Computed values

According to transition-state theory on rev-vdW-DF2//r²SCAN+rVV10, the reaction F* + H* → HF(g) (recombinative desorption) at the two atoms of one dimer (Si-F and Si-H) on otherwise hydrogen-terminated Si(001)-2×1 surface (simulation cell of area 2.36 nm²) (remark: r2SCAN+rVV10 missed its lab check on barriers; the products lie above the transition state; the saddle may be that of another motion) has a log₁₀(k/s⁻¹) for barrier crossing at 400 °C of -6.2, a log₁₀(k/s⁻¹) for barrier crossing at 600 °C of -1.5, a log₁₀(k/s⁻¹) for barrier crossing at 800 °C of 1.4 and a log₁₀(k/s⁻¹) for barrier crossing at 1000 °C of 3.5. At the transition-state theory on rev-vdW-DF2//r²SCAN+rVV10 level, the reaction (O)2Hf(NEtMe)2* + H2O → (O)2Hf(NEtMe)(OH)* + HNEtMe (co-reactant's ligand exchange; following O-H* + Hf(NEtMe)4 → O-Hf(NEtMe)3* + HNEtMe and then O-H* + O-Hf(NEtMe)3* → (O)2Hf(NEtMe)2* + HNEtMe; the grafted Hf is bonded to two O of the surface) on amorphous SiO₂ with 4.1 OH groups per square nanometer (surface supercell of 1.45 nm²) (remark: r2SCAN+rVV10 missed its lab check on barriers; one patch of a glass that a learned potential made; the products lie above the transition state; the reference surface relaxed to a lower form) shows a log10[k(100 °C)/s⁻¹], starting from the adsorbed state of 11.3, a log10[k(200 °C)/s⁻¹], starting from the adsorbed state of 11.5, a log10[k(300 °C)/s⁻¹], starting from the adsorbed state of 11.7 and a log10[k(400 °C)/s⁻¹], starting from the adsorbed state of 11.8.